Q: What does DFT-r2SCAN give for LaTaO4 (P2/c)?
A: The θ$_D$^el is 398.7 K.

Task: estimate the DFT-HSE06 result for ordered Rb$_{0.5}$K$_{0.5}$HI$_2$ (I222, No. 23).
Answer: θ$_D$^el 110.4 K

Q: What does DFT-PBEsol give for BaSrPtBr (P2$_1$/m, No. 11)?
A: The θ$_D$^el is 156.0 K.

Q: What does DFT-PBEsol give for Hg4SSe2Te (C2/m)?
A: The θ$_D$^el is 171.2 K.

Task: estimate the DFT-HSE06 result for ordered Zr$_{0.5}$Ti$_{0.5}$C (Pmmn, No. 59).
Answer: θ$_D$^el 819.2 K

Q: What does DFT-PBEsol give for MgCd$_2$PClI$_2$ (Pm, No. 6)?
A: The θ$_D$^el is 138.6 K.

Q: What does DFT-PBEsol give for WNi (P4/mmm, No. 123)?
A: The θ$_D$^el is 383.0 K.

Q: What does DFT-PBEsol give for CsO$_3$Cl (P2$_1$/m, No. 11)?
A: The θ$_D$^el is 155.9 K.

Q: What does DFT-PBEsol give for YCo$_2$B$_2$ (Fddd, No. 70)?
A: The θ$_D$^el is 447.1 K.

Task: estimate the DFT-r2SCAN result for CaLaAsTe (R3m, No. 160).
Answer: θ$_D$^el 263.4 K

Q: What does EAM (force field) give for Fe$_6$CoNi$_3$ (Amm2, No. 38)?
A: The θ$_D$^el is 345.1 K.

Q: What does DFT-PBEsol give for ordered Mg$_{0.4}$Zn$_{0.6}$S$_{0.4}$Te$_{0.6}$ (R3m, No. 160)?
A: The θ$_D$^el is 232.8 K.

Q: What does DFT-PBEsol give for HfNbTi$_2$C$_4$ (Pmm2, No. 25)?
A: The θ$_D$^el is 739.8 K.

Q: What does PET-MAD-S 1.6 (machine-learned potential) give for Pd$_3$Si (C2/m, No. 12)?
A: The θ$_D$^el is 297.0 K.

Q: What does DFT-PBEsol give for Ba$_2$LiMgAu$_4$Zn$_4$ (C2/m, No. 12)?
A: The θ$_D$^el is 186.7 K.

Task: estimate the DFT-PBEsol result for MgBe$_2$Se$_3$ (Cc, No. 9).
Answer: θ$_D$^el 354.2 K